compound; space group; system; theory; calculated VBM–CBM gap [eV]; measured
CuScMg2 (100); I4/mmm; 8.9 Å thick; GGA-PBEsol; 0.00; -
Al4YMg; -; (100) film, thickness ≈ 9 Å, indexed as {11-20} in the underlying hexagonal cell, Cd substituted for the outermost Mg; HSEsol; 0.00; -
Al5Ni2TaTi2 (101); P4/mbm; 5.3 Å thick; HSE; 0.00; -
WLi3O3F3; R3; -; GGA-PBEsol; 4.61; -
CoTa8 (110); I4/mmm; 13.5 Å thick; r²SCAN; 0.00; -
AgSbOS; P4/nmm; -; r2SCAN+D3(BJ); 0.50; -
CsCrTe2; R-3m; (11-20) surface, 6.2 Å film; HSE; 0.00; -
MgBaO2; P4/nmm; -; HSE; 4.17; -
Zn2KCsAs2; P-3m1; -; HSE; 1.04; -
RuV2 (11-20); P-3m1; 8.4 Å thick; r2SCAN+D3(BJ)-ATM+SOC; 0.00; -
Ru6V5Mg; Immm; -; GGA-PBEsol; 0.00; -
YMn2Ga4; I4/mmm; (101) surface, 8.0 Å film; HSEsol; 0.00; -
CoCaLiH6; -; (110) film, approximately 9 Å thick, with F on the outermost H sites; r²SCAN; 2.42; -
Al2Ta3 (100); P4/mbm; 17.3 Å thick; r²SCAN; 0.00; -
Bi3GaS3Te3; Pm; -; r2SCAN50; 2.96; -
SnLa2I2; P-3m1; -; rVV10; 0.15; -
MgSiO3 post-perovskite (110); -; 7.7 Å thick; HISS; 5.42; bulk MgSiO3 (enstatite, Pbca): band gap = 8.8 eV (300 K, normal-incidence specular reflectance)
RbHS; P21/m; (010) surface, 10.1 Å film; HSE; 3.92; -
In2Pd4La; -; (101) film, roughly 9 angstroms thick, using the ordered phase's crystallographic axes; N12; 0.00; -
CuK2Rb3AsP; R3m; -; r²SCAN; 1.25; -
CaCu8As4; I4/m; (101) surface, 10.7 Å film; r2SCAN+rVV10; 0.00; -
PdLaAs (11-20); P63/mmc; 4.4 Å thick; r²SCAN; 0.74; -
Ir8V (100); I4/mmm; 8.1 Å thick; HSE; 0.00; -
TaGeTe4; Cmc21; sheet, 2L; MS-PBEl; 0.00; -